Simulation summary

DFT-LDA gives Sn3SiS6 [R3, no. 146] (remark: doubtful: it includes the strain energy of another functional's geometry) an energy of mixing from Si2S3 and Sn2S3 in the R-3 structure of -51.12 meV/atom.